Simulation summary

| crystal | space group | functional | result |
|---|---|---|---|
| Cu$_3$VO$_5$ | P4/nmm | r²SCAN+U | crystal density 4.50 g/cm^3; energy relative to the most stable decomposition products 143 meV/atom; total DOS at the Fermi energy 0.45 per eV per atom |
| Zn$_2$HfO$_4$ | Pc | DFT (r2SCAN) | crystal density 7.74 g/cm^3; energy relative to the most stable decomposition products 37 meV/atom; cohesive energy E$_c$ 5.48 eV atom⁻¹ |
| Cs2Au4Sn | F-43m | DFT (r2SCAN) | crystal density 8.00 g/cm^3; cohesive energy E$_c$ 3.00 eV atom⁻¹; total DOS at the Fermi energy 0.119 per eV per atom |
| SrInRhO$_4$ | P2$_1$/m | DFT (r2SCAN) | crystal density 6.11 g/cm^3; cohesive energy E$_c$ 4.90 eV atom⁻¹ |